Computed values

| Formula | System | Functional | Remark | Result |
|---|---|---|---|---|
| an O vacancy with added 2 H near the interface of SiO2 on GaN(1-100) | 0.7 Å into the amorphous SiO2 from interface 1 | DFT (r2SCAN) | one site in one model; a metastable level in HSE06; includes a wider rearrangement of the stack; the same calculation in HSE06 missed its lab check | transition level above valence band of GaN (+2/+1) 2.30 eV |
| Si on Ga's site near the interface of Si3N4 on the polar faces of GaN | 3.3 Å into the GaN from interface 1, the Ga face, (0001), of GaN against Si3N4 | HISS | one site in one model; the same calculation in HSE06 missed its lab check | transition level above valence band of GaN (+1/0) 3.86 eV; transition level above valence band of GaN (0/-1) 4.05 eV |
| an O vacancy with added H near the interface of HfO2 on GaN(0001) | 0.8 Å into the amorphous HfO2 from interface 1, the Ga face, (0001), of GaN against HfO2 | DFT (r2SCAN) | one site in one model; one charge is only metastable; the glass itself may hold the carrier; includes a wider rearrangement of the stack; the same calculation in HSE06 missed its lab check | transition level above valence band of GaN (+1/-1) 2.96 eV |
| N vacancy with added H and F near the interface of Al2O3 on GaN(0001) | 1.5 Å deep in GaN, interface 1, Ga-face (0001) GaN/Al2O3 | HISS | one site in one model; a metastable level in HSE06; the same calculation in HSE06 missed its lab check | transition level above valence band of GaN (0/-1) 2.68 eV |
| an Al vacancy near the interface of pseudomorphic Al0.25Ga0.75N on GaN(0001) | 6.1 Å into the Al0.25Ga0.75N from interface 2, the N face, (000-1), of GaN against Al0.25Ga0.75N, at a site bonded to 4 N | HISS | one site in one model; a metastable level in HSE06; a broken-symmetry spin state; the same calculation in HSE06 missed its lab check | transition level above valence band of GaN (+1/0) 1.37 eV |
| •N≡Ga3 dangling bond with an added F, near the interface of Al2SiO5 on GaN(0001) | 1.2 Å deep in GaN, interface 2, N-face (000-1) GaN/Al2SiO5 | HISS | one site in one model; a lower structure may be missing; the passivant doesn't stay bonded at the defect; the defect moves or rebonds away from this site; its depth differs with its charge; the same calculation in HSE06 missed its lab check | transition level above valence band of GaN (0/-1) 0.98 eV; transition level above valence band of GaN (-1/-2) 2.63 eV |
| Ga vacancy point defect near the junction of GaN(0001) and Al0.5Ga0.5N lattice-coherent with it in the plane | d = 1.6 Å from interface 2 into GaN, (000-1) N-face of GaN abutting Al0.5Ga0.5N, NN: 4 N | DFT (r2SCAN) | one site in one model; one charge is only metastable; the defect moves or rebonds away from this site; a broken-symmetry spin state; the same calculation in HSE06 missed its lab check | transition level above valence band of GaN (+2/+1) -0.14 eV |